First-principles data

formula & symmetry & system & functional & remark & result \\
\hline
Mg₄RhPd₂Ag & R3̄m, no. 166 & - & r²SCAN & - & volume per atom 16 Å^3/atom \\
TiW₄Si₃C₈ & P3m1, no. 156 & - & MS-B86bl & - & theoretical bandgap energy 0.0 eV \\
HfTa₃C₃Si & R3m, no. 160 & - & DFT-LDA & doubtful: it includes the strain energy of another functional's geometry & E_f -0.7 eV atom⁻¹ \\
Ga₂AlTe₄ & Fmm2, no. 42 & - & GGA-PBEsol & - & volume per atom 31 Å^3/atom \\
HfPt₆Ag & Cmmm, no. 65 & Cmmm ordered phase & r²SCAN & - & E_f -0.6 eV atom⁻¹ \\
MgSc₃Se & Cmcm, no. 63 & - & r²SCAN & - & E_f -0.7 eV atom⁻¹ \\
La3TiAl2O9 & P-3m1 & +3% biaxial strain in the (11-20) plane & HSE & - & maximum spin magnetic moment on a single atom 0.819 Bohr magnetons \\
MgHg₃SeTe₃ & R3m, no. 160 & - & GGA-PBEsol & - & minimum optical phonon frequency ω_min at the Γ point (imaginary modes negative) 18.04 cm⁻¹ \\
TlInB₂O₆ & R3̄, no. 148 & (112̄0) biaxial strain, ε∥ = -3%, ε⊥ = 0 & DFT-LDA & - & theoretical minimum vertical band gap 2.720 eV \\
Cs₂N₃Cl & P4/mbm, no. 127 & - & r²SCAN & - & volume per atom 26 Å^3/atom \\
In₃Al₂Sb₃As₂ & Cm, no. 8 & pressure: 1.5 GPa & HSE & - & theoretical bandgap energy 1.0 eV \\
Hf2Ti6SiGe3 & C2 & - & r²SCAN & - & volume per atom 17 Å^3/atom \\
Pd₃IrGe₄ & C2/m, no. 12 & - & r²SCAN & - & average first-shell bond length around the Pd site 2.783 Å \\
BaSrCu₂Si₂ & P6̄m2, no. 187 & - & PET-OMAD-S (machine-learned potential) & - & C44 22.81 GPa; polycrystalline Poisson's ratio ν (Hill average) 0.337; polycrystalline longitudinal elastic wave velocity vl 4.084 km s⁻¹; transverse sound velocity vt of the polycrystalline aggregate 2.025 km s⁻¹; θD from elastic constants 237.6 K \\
BaSrHg₂Sb₂ & P3̄m1, no. 164 & pressure: 6 GPa & SOGGA & - & volume per atom 26 Å^3/atom \\
La3Co2Zn2 & C2/m & - & GGA-PBEsol & - & lattice constant a 11.19 Å; b 3.764 Å; unit-cell parameter c 7.820 Å; D_calc 7.156 g/cm3; average nearest-neighbor distance ⟨dNN⟩ 2.613 Å; β (conventional cell) 110.4 deg \\
V₂MoSi₅C₈ & R3m, no. 160 & - & BEEF-vdW & - & electronic density of states near the Fermi level (within about 0.4 eV) 0.386 states/eV per atom \\
ZrPt6Cu & P4/mmm & at 16 GPa & HSE & - & theoretical bandgap energy 0.0 eV \\
Co₂NiAl₃ & P4/mmm, no. 123 & - & rSCAN & - & electronic density of states near the Fermi level (within about 0.2 eV) 0.563 states/eV per atom \\
NaAg₂GaCl₆ & R3, no. 146 & keeping the NaAg₂InCl₆ lattice & HSE & - & theoretical bandgap energy 3.3 eV \\
BaSrCu₂S₂F₂ & P4mm, no. 99 & - & HSE & - & volume per atom 18 Å^3/atom \\
Y4SeO2 & R-3m & - & MACE-MPA-0 (machine-learned potential) & - & shear modulus (VRH average) 50.54 GPa; isotropic Young's modulus in the Voigt–Reuss–Hill (VRH) scheme 127.1 GPa; C11 159.4 GPa; C12 61.71 GPa; C13 46.75 GPa; C33 158.8 GPa \\
Ca₂CrO₄ & I4/mmm, no. 139 & collinear AFM, moments changing sign from one (110) plane to the next & HSE & - & maximum spin magnetic moment on a single atom 1.870 Bohr magnetons \\
Sc₃Cu₄ & I4/mmm, no. 139 & +1.6% biaxial strain parallel to (001) & GGA-PBEsol & - & volume per atom 16 Å^3/atom \\